Computed values

## (001) rutile MoO₂ surface (space group P4₂/mnm, no. 136), 8.0 Å thick film
revPBE results
work function: 3.9 eV
measured: MoO2 (P21/c): work function = 5.9 eV (photoemission spectroscopy)

## (100) MnP-type PtSi surface, 11.3 Å thick film
DFT-PBE results
work function: 5.0 eV
measured: PtSi (Pnma): work function = 5.4 eV (300 K)

## InGaBi2, (001) film, about 15 Å thick, with Sb for the outermost Bi
DFT-r2SCAN results
work function: 5.0 eV

## (100) GaIn₅Pt₃ surface (space group I4̄m2, no. 119), 6.8 Å thick film
AM05 results
work function: 4.1 eV

## C (space group R3̄m, no. 166), nanosheet, 3 layers thick
DFT-HSE06 results
remark: doubtful
work function: 4.3 eV
measured: C (graphene): work function = 4.5 eV (monolayer, pristine, undoped)

## (001) GeSiW surface (space group Cmcm, no. 63), 9.2 Å thick film
DFT-r2SCAN results
work function: 4.4 eV

## Pb5S4Se (space group R-3m), (11-20) surface, 6.3 Å film
DFT-PBEsol results
work function: 4.3 eV

## (0001) Mn₃Pt surface (space group P6₃/mmc, no. 194), 8.0 Å thick film
revPBE results
remark: doubtful
work function: 4.9 eV

## RuNiGeSi (space group P21), (001) surface, 9.4 Å film
DFT-PBEsol results
work function: 4.8 eV

## Al₃Ce, (111)-oriented slab, t ≈ 10 Å, outermost Ce atoms replaced with Y
DFT (LDA) results
work function: 4.1 eV

## (100) CoCuGe₂ surface (space group Pmn2₁, no. 31), 3.5 Å thick film
DFT-r2SCAN results
work function: 4.8 eV

## (112̄0) AuIn₂Ni₂ surface (space group P3m1, no. 156), 4.3 Å thick film
DFT-PBEsol results
work function: 4.5 eV